Simulation summary

r2SCAN predicts that Hf substituting for Ta in TaW2Mo (space group P4/mmm) (1 in 8) has an energy of substitution of 0.51 eV.
BEEF-vdW gives La incorporated on the Sr sublattice in Ba₅Sr₄Ca₄ (space group P1̄) (1 in 8) an energy of substitution of 0.51 eV.
PBEsol predicts that Ge incorporated on the Si sublattice in La₃FeAl₃Si₂ (space group P31m) (1 in 6) has an energy of substitution of -0.28 eV.
r2SCAN+D3(BJ) gives Bi incorporated on the Te sublattice in Ag₂HgGeS₃Te (space group Cm) (1 in 4) (remark: doubtful: it includes the strain energy of another functional's geometry) an energy of substitution of 0.92 eV.
MACE-MPA-0 (machine-learned potential) predicts that Ru substituting for Cu in orthorhombic Cu2GeSe3 (space group Imm2) (1 in 10) has an energy of substitution of 1.53 eV.
LDA gives W incorporated on the Cr sublattice in VCr₂Mn₃ (space group P4/mmm) (1 in 8) (remark: doubtful: it includes the strain energy of another functional's geometry) an energy of substitution of 0.30 eV.
LDA predicts that As substituting for Pb in galena (PbS) (space group Fm-3m) (1 in 16) (remark: doubtful: it includes the strain energy of another functional's geometry) has an energy of substitution of 1.78 eV.
r2SCAN+rVV10 gives Cd incorporated on the Mg sublattice in magnesium orthosilicate (space group Fd3̄m) (1 in 16) an energy of substitution of 4.41 eV.